Calculated properties

| Formula | Space group | Functional | Result | lab value |
|---|---|---|---|---|
| orthorhombic Ca2Si | Pnma | r2SCAN meta-GGA | density ρ 2.18 g/cc; energy above the convex hull of competing phases -43 meV/atom; atomisation energy per atom 3.49 eV/atom | density 2.12 g/cm³ (X-ray) |
| Sr4ON2 | #36 | r2SCAN meta-GGA | density ρ 4.68 g/cc; energy above the convex hull of competing phases 74 meV/atom; atomisation energy per atom 4.06 eV/atom | - |
| ordered BaHf0.5Ti0.5S3 | #14 | DD-r²SCANH with spin-orbit coupling | computed E_gap 1.15 eV | - |
| (01-12) HgNi3O4 surface | #164 | r²SCAN+U | VBM depth below vacuum 5.13 eV | - |